Relaxed structures from a DFT study of Sn on In's site near the interface of amorphous HfO2 on amorphous In3GaZn2O8

They can include metastable forms and reference structures, such as a clean host or a free molecule. Learned potentials proposed many of the starting structures, and made any amorphous part.

A periodic cell (Ga10Hf40In29O160SnZn20, net moment 1 μB), relaxed in HSE06:
260
Lattice="11 0 0 0 11 0 0 0 26.6804" pbc="T T T"
O 4.324 5.759 0.313
In 1.729 9.202 0.267
O 5 0.028 0.551
Ga 0.812 4.063 0.748
O 3.491 8.26 0.71
Sn 9.686 1.788 0.936
O 10.492 5.369 0.884
Zn 5.062 1.888 1.126
O 0.418 7.734 1.105
O 7.013 5.282 1.413
Zn 6.891 7.358 1.412
O 7.461 9.708 1.445
O 8.846 7.335 1.53
O 0.547 2.472 1.776
In 9.623 9.359 1.79
O 0.712 10.161 1.89
In 1.914 0.89 1.963
O 1.91 4.994 1.992
In 4.847 9.503 1.968
In 3.667 6.491 2.104
In 8.887 5.258 2.32
Zn 7.226 0.399 2.36
O 9.295 0.434 2.403
O 3.545 2.134 2.444
Ga 0.736 6.426 2.404
O 6.445 2.267 2.525
Zn 5.963 4.122 2.501
O 9.189 3.16 2.637
O 5.386 7.606 2.74
O 3.118 10.374 2.946
Zn 3.039 3.785 3.326
O 2.123 7.32 3.256
O 4.597 5.025 3.451
O 10.486 5.915 3.644
O 5.773 10.673 3.556
In 1.533 9.21 3.718
Zn 4.224 0.825 3.857
O 10.236 9.081 3.868
Zn 7.801 2.447 3.961
In 10.999 3.397 4.02
O 7.876 5.585 4.207
O 0.67 1.322 4.27
In 9.976 0.113 4.52
In 5.746 6.572 4.671
In 9.224 7.366 4.679
O 1.853 3.972 4.8
O 8.028 0.663 4.885
O 7.263 8.066 4.875
In 6.633 9.912 5.337
O 3.48 1.321 5.507
O 9.757 3.65 5.625
O 7.048 3.08 5.661
O 3.829 6.899 5.687
O 1.843 9.245 5.76
Ga 8.062 4.65 5.851
In 1.531 1.167 6.245
In 2.6 5.261 6.248
O 4.739 9.7 6.342
O 6.312 5.497 6.354
O 10.677 0.034 6.522
Ga 3.355 8.455 6.543
O 9.891 7.92 6.551
Ga 4.253 0.399 6.919
In 7.63 1.422 6.917
Zn 5.497 3.575 6.886
Zn 0.313 9.162 6.981
O 7.461 10.363 7.197
O 5.573 1.561 7.404
O 8.816 5.307 7.435
O 3.829 4.247 7.514
O 1.003 5.507 7.488
In 10.558 3.964 7.667
O 2.725 0.291 7.91
O 0.844 2.258 7.923
Ga 9.146 7.037 7.941
O 9.068 2.297 8.065
Zn 6.368 6.044 8.173
O 2.838 8.092 8.28
In 10.302 0.566 8.564
O 7.533 7.55 8.738
O 6.336 4.074 8.813
O 0.479 9.751 8.87
Zn 1.466 6.71 8.985
In 7.037 9.664 9.087
O 10.403 7.008 9.293
Zn 5.427 1.317 9.415
Zn 2.134 1.929 9.358
In 2.617 9.79 9.523
In 4.31 4.457 9.556
O 5.013 10.384 9.575
O 7.291 1.232 9.74
O 9.041 10.029 9.739
In 8.016 3.335 9.75
O 10.022 4.224 9.791
O 5.268 6.411 9.827
O 3.99 2.446 9.896
O 2.659 5.643 10.253
Ga 10.502 8.786 10.262
O 10.424 1.189 10.517
O 2.315 0.442 10.743
O 1.321 8.014 10.722
Ga 9.79 5.891 10.78
In 6.999 7.047 10.983
In 3.767 7.186 11.105
O 1.647 2.956 11.19
O 7.999 5.259 11.17
O 6.644 9.066 11.161
In 8.529 0.566 11.256
O 9.157 7.65 11.329
O 3.567 9.143 11.549
Ga 5.161 10.122 11.535
In 10.608 3.019 11.575
Zn 0.753 0.371 11.841
O 8.515 2.693 11.773
In 3.559 1.909 11.926
O 4.04 4.056 12.116
In 2.03 4.777 12.109
O 10.797 9.677 12.089
O 5.422 0.873 12.23
O 10.869 5.222 12.169
O 5.389 6.748 12.539
In 1.316 8.312 12.79
Zn 8.043 4.203 12.901
O 8.065 10.693 13.036
In 9.114 8.785 13.082
O 10.829 1.506 13.156
O 2.58 6.583 13.191
Ga 4.971 5.095 13.268
O 2.622 1.003 13.571
O 5.205 9.852 13.681
O 6.39 4.098 13.803
O 10.692 7.485 13.866
O 1.233 3.927 13.956
Zn 5.864 8.042 13.975
O 7.724 7.74 14.105
Hf 6.362 0.411 14.207
Zn 3.374 10.361 14.331
O 9.193 4.597 14.417
Hf 10.972 5.574 14.368
Zn 9.787 0.729 14.692
Hf 1.191 2.028 14.679
O 2.228 8.768 14.661
O 4.319 5.299 15.008
O 5.214 1.925 15.1
Hf 3.13 6.991 15.341
O 8.076 0.459 15.393
O 0.49 10.951 15.4
Zn 8.289 6.716 15.572
O 10.443 2.441 15.662
O 4.889 7.975 15.675
Hf 5.82 3.899 15.77
O 1.485 5.907 15.824
O 2.463 2.372 16.232
O 5.869 10.768 16.191
O 10.009 5.952 16.252
O 3.123 10.715 16.295
O 7.483 2.813 16.394
Hf 9.257 3.865 16.429
O 6.949 5.453 16.388
Hf 1.374 9.741 16.675
Hf 4.342 1.213 16.843
O 7.642 7.941 17.069
Hf 5.812 8.935 17.198
Hf 7.782 0.922 17.316
O 4.659 3.397 17.343
O 2.482 7.827 17.271
O 10.795 8.295 17.387
O 0.14 4.116 17.597
Hf 0.644 6.421 17.635
O 9.468 10.692 17.676
Hf 2.018 3.318 17.906
O 9.248 2.086 18.244
O 8.639 4.664 18.212
O 5.938 1.273 18.325
Hf 7.081 6.024 18.349
Hf 9.04 8.816 18.346
O 5.311 7.395 18.435
O 4.499 9.897 18.532
O 7.221 10.029 18.53
O 1.286 10.68 18.483
O 3.361 1.893 18.682
O 2.181 5.184 18.713
O 0.898 2.145 19.131
Hf 10.485 0.575 19.23
O 5.982 4.811 19.334
Hf 5.236 3 19.438
Hf 10.053 3.686 19.426
Hf 3.625 8.155 19.391
O 10.694 5.888 19.506
O 8.348 7.195 19.499
O 1.515 7.736 19.764
O 10.017 9.494 20.008
Hf 5.895 10.706 20.03
Hf 2.491 0.689 20.093
O 6.823 2.436 20.502
Hf 1.535 5.79 20.628
O 4.508 1.038 20.732
O 9.828 1.954 20.701
O 8.712 4.511 20.718
O 3.632 6.563 20.65
O 2.72 9.731 20.751
O 5.072 9.038 20.913
O 0.632 0.2 21.013
O 0.478 4.003 21.045
O 4.297 3.688 21.147
Hf 9.31 6.35 21.127
Hf 0.715 9.087 21.192
O 7.316 10.643 21.396
O 2.294 1.929 21.732
O 0.113 6.994 21.882
Hf 7.49 3.488 21.976
Hf 0.307 2.164 22.081
O 8.053 7.614 22.1
Hf 4.396 5.494 22.218
O 6.412 5.206 22.385
O 2.264 5.636 22.527
Hf 3.913 9.152 22.603
Hf 4.151 2.15 22.65
Hf 8.213 9.524 22.664
O 1.973 8.573 22.828
O 10.229 9.408 22.815
O 4.233 0.047 23.142
O 8.863 5.362 23.051
O 6.199 2.35 23.241
O 8.908 2.609 23.252
O 4.799 7.375 23.264
O 4.044 4.049 23.628
O 0.592 0.673 23.751
O 0.415 3.244 23.836
Hf 7.265 6.58 23.79
Hf 1.356 6.869 23.807
O 7.272 8.648 24.259
O 8.615 10.903 24.269
Hf 9.7 4.237 24.528
Hf 7.546 1.722 24.645
O 3.198 1.836 24.57
Hf 10.516 10.234 24.693
O 10.949 5.902 24.892
O 3.776 9.212 24.852
O 6.162 0.228 25.009
O 5.761 5.812 25.001
O 2.818 6.316 25.029
O 0.595 8.5 25.237
Hf 4.129 0.131 25.283
Hf 1.171 1.895 25.268
O 7.982 3.557 25.395
O 8.438 6.25 25.445
Hf 3.826 4.334 25.588
Hf 4.496 7.392 25.586
Hf 7.312 9.87 26.062
O 10.802 0.588 26.238
O 10.501 3.096 26.209
O 2.107 3.547 26.234
O 9.312 9.142 26.2
Zn 6.706 4.655 26.309
Hf 10.039 7.1 26.343
O 5.229 3.17 26.391
O 2.346 0.273 26.473
O 6.067 8.304 26.55
O 8.04 1.085 26.642

A periodic cell (Ga20Hf80In59O320SnZn40, charge +1), relaxed in HSE06:
520
Lattice="11 11 0 -11 11 0 0 0 26.6804" pbc="T T T"
O 4.351 5.773 0.314
In 1.727 9.209 0.264
O 4.325 16.788 0.337
In 1.721 20.247 0.264
O 4.999 11.043 0.539
O -5.951 11.038 0.563
O -7.523 8.288 0.727
O 3.487 8.276 0.715
Ga 0.824 4.07 0.755
Ga 0.831 15.083 0.751
O -0.498 5.39 0.921
Sn -1.292 12.805 0.949
O -0.481 16.397 0.909
In -1.363 1.82 0.956
O 0.391 7.784 1.125
Zn -5.946 12.901 1.127
Zn 5.079 12.893 1.111
O 0.422 18.774 1.118
O -3.968 5.297 1.433
Zn -4.108 7.368 1.429
Zn 6.905 7.399 1.412
O -3.974 16.31 1.416
O -3.515 9.726 1.46
O 7.421 9.672 1.463
O -2.16 7.354 1.564
O -2.138 18.354 1.558
In -1.369 9.379 1.79
O 0.567 13.499 1.813
In -1.392 20.398 1.791
O 0.599 2.584 1.917
O 0.717 10.2 1.898
In 1.948 11.907 1.909
O 0.697 21.205 1.899
O 1.937 5.063 1.959
In -6.166 9.521 1.972
In 4.87 9.514 1.951
In -9.104 11.937 1.951
O 1.918 16.015 2.003
In 3.664 6.52 2.092
In 3.659 17.52 2.12
Zn -3.788 11.435 2.31
Zn 7.222 11.41 2.316
In -2.108 16.277 2.318
In -2.102 5.271 2.365
Ga 0.732 6.454 2.404
O -1.701 11.464 2.416
O 3.555 13.152 2.438
Ga 0.729 17.446 2.398
O 9.237 11.405 2.486
O -7.444 13.149 2.452
O -4.542 13.3 2.519
O 6.442 13.28 2.529
Zn -5.057 15.144 2.458
Zn 5.949 15.129 2.465
O -1.797 14.182 2.65
O 5.382 7.62 2.749
O -1.827 3.207 2.772
O -5.622 7.63 2.76
O -7.897 10.403 2.939
O 3.127 10.396 2.926
Zn 3.018 3.821 3.274
O 2.123 7.355 3.252
Zn 3.047 14.804 3.313
O 2.109 18.341 3.268
O 4.598 5.04 3.441
O 4.607 16.039 3.45
O -5.234 10.71 3.548
O 5.774 10.695 3.551
O -0.508 16.923 3.649
O -0.517 6.005 3.658
In 1.537 9.242 3.693
In 1.517 20.239 3.694
O -0.766 9.13 3.876
Zn -6.801 11.839 3.866
Zn 4.22 11.834 3.852
O -0.758 20.077 3.877
In 0.003 3.322 4.009
Zn 7.776 13.439 3.984
Zn -3.208 13.462 3.959
In 0.008 14.403 4.009
O -3.114 5.629 4.243
O -3.11 16.605 4.212
O 0.658 1.257 4.307
O 0.65 12.339 4.302
In -1.039 11.142 4.525
In 9.929 11.1 4.531
In -5.241 6.586 4.673
In 5.74 6.585 4.66
In -1.78 7.404 4.674
In -1.782 18.369 4.667
O 1.839 3.994 4.753
O 1.853 14.991 4.781
O -3.736 8.105 4.859
O 7.264 8.086 4.864
O -2.979 11.685 4.892
O 7.999 11.672 4.946
In -4.382 9.941 5.319
In 6.62 9.927 5.33
O -7.543 12.31 5.524
O 3.462 12.316 5.5
O -1.203 3.669 5.635
O -1.243 14.647 5.604
O 3.813 6.902 5.671
O -9.176 9.293 5.739
O 1.826 9.281 5.735
O -3.953 14.092 5.663
O 7.062 14.095 5.689
O 3.817 17.913 5.668
Ga -2.938 15.657 5.846
Ga -2.914 4.655 5.856
In 2.587 5.254 6.223
In 2.601 16.271 6.241
O -6.272 9.706 6.321
O 4.72 9.705 6.315
In -9.485 12.082 6.263
In 1.522 12.146 6.253
O -4.687 16.518 6.342
O -4.688 5.517 6.356
Ga -7.667 8.472 6.516
Ga 3.333 8.464 6.514
O -0.342 11.03 6.522
O 10.63 11.004 6.531
O -1.113 18.899 6.541
O -1.111 7.922 6.551
Ga -6.751 11.397 6.932
Ga 4.241 11.4 6.915
In -3.381 12.432 6.929
Zn -5.505 14.585 6.881
Zn 5.505 14.593 6.888
Zn 0.309 9.163 6.981
In 7.609 12.419 6.96
Zn 0.299 20.144 6.982
O -3.558 10.372 7.183
O 7.421 10.354 7.206
O -2.184 5.3 7.447
O -5.436 12.569 7.396
O 5.552 12.568 7.399
O -2.18 16.296 7.426
O 3.831 4.267 7.496
O 1.008 5.495 7.484
O 3.831 15.262 7.504
O 0.999 16.5 7.476
In -0.432 3.952 7.665
In -0.443 14.958 7.659
O 0.839 2.224 7.916
Ga -1.853 7.032 7.939
O -8.278 11.257 7.917
O 2.716 11.28 7.905
O 0.841 13.253 7.917
Ga -1.86 18.026 7.938
O -1.929 2.298 8.066
O -1.927 13.301 8.052
Zn -4.64 6.05 8.176
O 2.801 8.103 8.243
Zn -4.654 17.049 8.169
O 2.796 19.096 8.239
In -0.706 11.568 8.566
In 10.288 11.562 8.572
O 7.529 7.538 8.73
O -3.466 7.551 8.728
O -4.67 15.08 8.8
O 6.331 15.079 8.809
O 0.468 9.756 8.863
O 0.459 20.748 8.863
Zn 1.465 6.707 8.978
Zn 1.46 17.704 8.981
In 7.021 9.646 9.09
In -3.967 9.655 9.074
O -0.595 7.008 9.287
O -0.6 18.005 9.285
Zn -5.572 12.323 9.419
Zn 5.416 12.314 9.418
Zn -8.881 12.916 9.362
Zn 2.122 12.927 9.361
In 4.297 4.457 9.548
In -8.407 9.763 9.534
In 2.607 9.777 9.526
O -5.97 10.388 9.556
O 5.007 10.382 9.571
In 4.304 15.459 9.555
In -2.984 3.35 9.749
O -1.97 10.036 9.725
O 9.023 10.031 9.735
O 7.285 12.249 9.72
O -3.705 12.256 9.721
In -2.987 14.349 9.748
O -0.973 4.223 9.787
O -5.736 6.413 9.831
O 5.257 6.411 9.827
O -0.98 15.224 9.783
O -7.021 13.445 9.88
O 3.98 13.449 9.887
O 2.65 5.644 10.247
O 2.652 16.647 10.246
Ga -0.504 8.789 10.258
Ga -0.513 19.787 10.261
O -0.586 1.185 10.521
O -0.582 12.19 10.514
O 1.319 8.025 10.709
O -8.694 11.432 10.741
O 2.308 11.439 10.738
O 1.315 19.028 10.71
Ga -1.208 5.892 10.776
Ga -1.213 16.89 10.776
In -4.001 7.047 10.985
In 6.99 7.038 10.987
In 3.762 7.171 11.133
In 3.77 18.167 11.139
O 1.642 2.951 11.182
O -2.999 5.259 11.163
O -4.354 9.064 11.151
O 6.633 9.056 11.155
In -2.483 11.572 11.248
O 1.642 13.955 11.182
O -3.003 16.255 11.161
O -1.843 7.652 11.321
In 8.51 11.574 11.25
O -1.849 18.649 11.321
O -7.424 9.138 11.517
O 3.563 9.138 11.536
Ga -5.836 10.121 11.523
Ga 5.154 10.118 11.538
In -0.397 3.017 11.579
In -0.396 14.018 11.579
O -2.493 2.697 11.767
Zn -10.253 11.372 11.849
Zn 0.75 11.373 11.843
O -2.489 13.696 11.768
In -7.445 12.907 11.919
In 3.556 12.91 11.922
O 4.038 4.058 12.103
In 2.024 4.771 12.105
O -0.208 9.678 12.08
O 4.041 15.062 12.104
In 2.026 15.773 12.104
O -0.212 20.676 12.084
O -0.134 5.219 12.165
O -5.581 11.873 12.212
O 5.418 11.874 12.218
O -0.134 16.22 12.161
O -5.597 6.743 12.546
O 5.395 6.741 12.543
In 1.312 8.313 12.784
In 1.306 19.311 12.785
Zn -2.96 4.203 12.904
Zn -2.962 15.199 12.903
O -2.942 10.694 13.025
O 8.05 10.691 13.025
In -1.887 8.788 13.079
In -1.893 19.788 13.078
O -0.175 1.51 13.159
O 2.59 6.586 13.166
O -0.172 12.507 13.155
O 2.594 17.59 13.16
Ga 4.964 5.089 13.269
Ga 4.971 16.09 13.271
O -8.382 12.006 13.564
O 2.619 12.004 13.565
O -5.799 9.854 13.67
O 5.2 9.853 13.673
O -4.616 15.091 13.798
O 6.387 15.09 13.804
O -0.309 7.481 13.855
O 1.231 14.928 13.948
O -0.313 18.48 13.854
O 1.231 3.929 13.951
Zn -5.132 8.047 13.98
Zn 5.863 8.043 13.979
O -3.273 7.746 14.107
O 7.722 7.737 14.098
Hf -4.639 11.411 14.207
Hf 6.358 11.414 14.21
Zn -7.627 10.367 14.329
Zn 3.37 10.364 14.334
O -1.811 4.595 14.418
Hf -0.034 5.573 14.369
O -1.811 15.593 14.414
Hf -0.034 16.572 14.366
O -8.769 8.768 14.644
O 2.229 8.766 14.65
Hf 1.193 2.03 14.684
Zn -1.21 11.734 14.697
Zn 9.79 11.738 14.704
Hf 1.192 13.029 14.683
O 4.315 5.302 15.006
O 4.316 16.303 15.006
O -5.787 12.924 15.096
O 5.21 12.926 15.101
Hf 3.128 6.998 15.343
Hf 3.131 18 15.341
O -10.505 10.957 15.398
O 0.494 10.955 15.399
O -2.923 11.455 15.389
O 8.074 11.461 15.389
Zn -2.714 6.722 15.578
Zn -2.712 17.721 15.572
O -0.554 2.449 15.665
O -6.109 7.979 15.677
O 4.888 7.978 15.675
O -0.555 13.445 15.66
O 1.481 5.913 15.818
Hf -5.178 14.9 15.77
Hf 5.819 14.901 15.776
O 1.483 16.913 15.811
O -5.13 10.768 16.188
O 5.866 10.769 16.189
O -8.536 13.377 16.234
O 2.463 13.375 16.233
O -0.993 16.952 16.248
O -0.995 5.953 16.253
O -7.874 10.716 16.29
O 3.121 10.717 16.294
Hf -1.746 3.869 16.439
O -4.051 5.454 16.393
O -3.516 13.812 16.39
O 7.482 13.814 16.396
Hf -1.744 14.867 16.433
O -4.048 16.453 16.387
Hf -9.624 9.743 16.677
Hf 1.371 9.745 16.684
Hf -6.656 12.215 16.844
Hf 4.341 12.214 16.848
O -3.358 7.942 17.077
O 7.641 7.944 17.066
Hf -5.187 8.939 17.203
Hf 5.812 8.937 17.2
O 2.478 7.832 17.265
Hf -3.215 11.923 17.314
Hf 7.783 11.925 17.317
O -6.333 14.397 17.342
O 4.66 14.397 17.347
O 2.478 18.829 17.257
O -0.207 8.296 17.392
O -0.204 19.296 17.383
O 0.138 4.123 17.603
Hf 0.642 6.421 17.638
O 0.142 15.121 17.596
Hf 0.647 17.422 17.63
O -1.531 10.694 17.68
O 9.47 10.697 17.671
Hf 2.017 3.323 17.91
Hf 2.021 14.321 17.909
O -1.752 2.091 18.247
O -2.363 4.668 18.224
O -1.75 13.09 18.245
O -2.359 15.667 18.215
O -5.056 12.275 18.325
O 5.941 12.277 18.33
Hf -3.917 17.027 18.349
Hf -1.957 19.82 18.342
Hf -3.919 6.028 18.356
O -5.69 7.4 18.438
O 5.311 7.397 18.435
Hf -1.959 8.817 18.354
O -6.5 9.904 18.536
O 4.498 9.9 18.53
O -3.778 10.031 18.532
O 7.221 10.032 18.526
O -9.707 10.681 18.478
O 1.284 10.687 18.487
O 2.181 5.192 18.712
O -7.633 12.9 18.682
O 3.36 12.895 18.685
O 2.184 16.189 18.713
O 0.901 2.146 19.129
O 0.898 13.153 19.137
Hf -0.512 0.579 19.228
Hf -0.517 11.581 19.235
O -5.013 15.812 19.334
O 5.98 15.815 19.339
Hf -0.947 3.69 19.436
Hf -7.367 8.162 19.405
Hf 3.629 8.158 19.399
Hf -5.758 14.001 19.44
Hf 5.239 14.003 19.447
Hf -0.943 14.692 19.428
O -0.309 5.896 19.514
O -2.656 7.199 19.513
O -0.301 16.894 19.505
O -2.647 18.199 19.494
O 1.517 7.742 19.77
O 1.524 18.742 19.765
O -0.983 9.5 20.015
Hf -5.097 10.709 20.035
Hf 5.893 10.709 20.029
O -0.975 20.498 20.001
Hf -8.498 11.688 20.087
Hf 2.489 11.698 20.102
O -4.172 13.437 20.507
O 6.822 13.445 20.519
Hf 1.536 5.796 20.633
Hf 1.54 16.798 20.63
O -1.164 1.955 20.705
O -2.279 4.511 20.742
O 3.635 6.565 20.656
O -6.483 12.04 20.732
O 4.509 12.047 20.735
O -1.174 12.964 20.707
O -2.281 15.52 20.725
O 3.637 17.567 20.659
O -8.272 9.735 20.759
O 2.714 9.738 20.756
O -5.922 9.039 20.917
O 5.064 9.039 20.91
O 0.493 4.005 21.036
O -10.357 11.203 21.003
O 0.629 11.209 21.02
Hf -1.695 6.354 21.142
O 0.479 15.011 21.051
Hf -1.684 17.361 21.125
Hf 0.712 9.091 21.196
O -6.689 14.692 21.154
O 4.299 14.695 21.157
Hf 0.718 20.093 21.194
O -3.68 10.646 21.405
O 7.315 10.644 21.389
O -8.689 12.93 21.724
O 2.292 12.941 21.738
O 0.109 6.997 21.891
O 0.121 18 21.883
Hf -3.507 14.494 21.975
Hf 7.486 14.493 21.998
Hf 0.327 2.16 22.072
O -2.946 7.623 22.121
Hf 0.305 13.176 22.084
O -2.947 18.62 22.094
Hf 4.402 5.497 22.225
Hf 4.395 16.499 22.228
O -4.589 5.216 22.4
O -4.578 16.215 22.388
O 2.265 5.643 22.535
O 2.265 16.644 22.534
Hf -7.08 9.159 22.609
Hf 3.9 9.154 22.599
Hf -2.791 9.534 22.683
Hf 8.219 9.531 22.658
Hf -6.839 13.154 22.653
Hf 4.152 13.159 22.655
O 1.963 8.572 22.831
O -0.775 9.42 22.831
O 1.98 19.582 22.835
O -0.766 20.412 22.799
O -2.144 5.368 23.088
O -6.742 11.049 23.149
O 4.203 11.05 23.13
O -2.12 16.381 23.06
O -2.108 2.619 23.279
O -6.194 7.385 23.28
O 4.789 7.382 23.271
O -4.789 13.362 23.254
O 6.192 13.365 23.267
O -2.087 13.627 23.263
O 4.048 4.054 23.637
O 4.04 15.059 23.642
O 0.605 0.684 23.722
O 0.425 3.252 23.818
Hf -3.738 6.588 23.802
Hf 1.351 6.869 23.816
O 0.594 11.684 23.761
O 0.418 14.257 23.849
Hf -3.719 17.593 23.792
Hf 1.362 17.88 23.811
O 7.293 8.65 24.261
O -3.732 8.659 24.282
O -2.382 10.918 24.29
O 8.62 10.914 24.253
Hf -1.28 4.21 24.546
Hf -1.296 15.261 24.537
O -7.786 12.834 24.567
O 3.2 12.839 24.577
Hf -0.481 10.247 24.701
Hf -3.444 12.743 24.659
Hf 7.538 12.705 24.673
Hf -0.479 21.258 24.684
O -0.065 5.914 24.909
O -7.225 9.228 24.867
O 3.751 9.211 24.85
O -0.039 16.917 24.912
O -5.245 5.815 25.02
O 5.774 5.826 24.993
O 2.811 6.312 25.048
O -4.825 11.249 25.024
O 6.138 11.197 24.955
O 2.825 17.331 25.041
O 0.595 8.512 25.246
O 0.595 19.515 25.244
Hf 1.172 1.905 25.26
Hf -6.854 11.144 25.289
Hf 4.128 11.125 25.267
Hf 1.181 12.917 25.262
O -2.999 14.572 25.417
O -2.963 3.511 25.482
O -2.592 6.264 25.488
O -2.547 17.259 25.461
Hf 3.834 4.342 25.599
Hf -6.504 7.41 25.6
Hf 4.5 7.398 25.575
Hf 3.851 15.358 25.603
Hf -3.689 9.882 26.077
Hf 7.313 9.896 26.065
O -0.142 0.574 26.195
O -0.409 3.123 26.21
O -1.686 9.157 26.216
O -0.482 14.122 26.24
O -1.688 20.158 26.22
O 2.155 3.517 26.279
Zn -4.238 4.684 26.31
O -0.19 11.613 26.254
O 2.132 14.551 26.254
Zn -4.28 15.688 26.306
Hf -0.975 7.1 26.362
O -5.75 14.192 26.408
O 5.256 14.204 26.413
Hf -0.949 18.129 26.351
O -8.61 11.3 26.516
O 2.346 11.278 26.479
O -4.94 8.325 26.581
O 6.047 8.318 26.551
O 7.956 11.967 26.63
O -2.948 12.115 26.675
